Calculated properties

HSE run on TaWMoAs3 (R3) finished: volume = 16.3 Å³ per atom
HSE run on orthorhombic W₃NbCN₃ (Amm2) finished: volume = 10.2 Å³ per atom
PBEsol+SOC run on zinc-blende ZnSe (F-43m), +4.5% uniaxial strain along [110] finished: computed band gap = 0.89 eV [experimental value: ZnSe (F-43m): band gap 2.7 eV (p-type)]
SCAN run on tetragonal PtSi (P4/nmm) finished: computed band gap = 0.00 eV [experimental value: PtSi (B31, Pnma): band gap 0 eV (a metal, no gap)]
GGA-PBEsol run on orthorhombic AgBaO₂ (Cmmm) finished: density of states within about 0.2 eV of the Fermi level = 0.461 states/eV per atom
r²SCAN run on rhombohedral FeMgF₆ (R-3) finished: formation energy = -2.78 eV per atom
SevenNet-0 (machine-learned potential) run on monoclinic SnPbSSe (C2/m) finished: lowest optical phonon at the zone centre (negative if imaginary) = -65.77 cm⁻¹
HSE run on orthorhombic Sn₂ScY (Amm2) finished: volume = 25.6 Å³ per atom
r2SCAN+SOC run on rhombohedral ordered In₀.₈Al₀.₂P (R3m) finished: hole mass (harmonic mean over directions) = 0.240 m_e
PET-MAD-S 1.6 (machine-learned potential) run on triclinic SnCdCuAgSeS₃ (P1), (010)-plane biaxial strain: -1.5% (remark: without LO-TO splitting) finished: highest zone-center phonon frequency = 311 cm⁻¹
PET-MAD-S 1.6 (machine-learned potential) run on A15 SnMo₃, (110)-plane biaxial strain: +0.8% (remark: without LO-TO splitting) finished: highest zone-center phonon frequency = 232 cm⁻¹
HSE run on BaTa2O6 (Pbam) finished: computed smallest direct gap = 5.109 eV [experimental value: BaTa2O6 (tetragonal, P4/mbm): band gap 3.8 eV]